Calculated properties

hexagonal Ti3MnCu2Al3 in P-62m / r²SCAN / electrons per atom (filled shells, Al 3p) 2.6 / band centre from the Fermi level (filled shells, Al 3p) -3.02 eV
monoclinic MnCo3As4 in P2/m / r²SCAN / electrons per atom (filled shells, Mn 3d) 5.6 / band centre from the Fermi level (filled shells, Mn 3d) -3.40 eV / electrons per atom (filled shells, Co 3d) 7.9 / band centre from the Fermi level (filled shells, Co 3d) -2.15 eV / electrons per atom (filled shells, As 4s) 1.7 / band centre from the Fermi level (filled shells, As 4s) -11.77 eV
tetragonal LaMgPt2Al in I-4m2 / r²SCAN / electrons per atom (filled shells, Al 3p) 2.4 / band centre from the Fermi level (filled shells, Al 3p) -3.43 eV
cubic HfPdCuZn in F-43m / r²SCAN / electrons per atom (filled shells, Zn 3d) 10 / band centre from the Fermi level (filled shells, Zn 3d) -7.26 eV
monoclinic Y2NiPdO6 in P21/c / r2SCAN+U / electrons per atom (filled shells, O 2p) 5.0 / band centre from the valence band top (filled shells, O 2p) -2.75 eV
monoclinic Sc2Ni2Ga3 in C2/m / r²SCAN / electrons per atom (filled shells, Sc 3d) 1.8 / band centre from the Fermi level (filled shells, Sc 3d) -1.91 eV / electrons per atom (filled shells, Ni 3d) 8.8 / band centre from the Fermi level (filled shells, Ni 3d) -2.19 eV / electrons per atom (filled shells, Ga 4s) 1.1 / band centre from the Fermi level (filled shells, Ga 4s) -7.01 eV
orthorhombic Sc6Pt2In in Immm / r²SCAN / electrons per atom (filled shells, In 5p) 3.0 / band centre from the Fermi level (filled shells, In 5p) -2.02 eV
monoclinic K3Ni2O4 in P21/m / r2SCAN+U / electrons per atom (filled shells, K 3p) 5.9 / band centre from the valence band top (filled shells, K 3p) -13.32 eV / electrons per atom (filled shells, Ni 3d) 8.3 / band centre from the valence band top (filled shells, Ni 3d) -2.66 eV / electrons per atom (filled shells, O 2p) 5.1 / band centre from the valence band top (filled shells, O 2p) -2.88 eV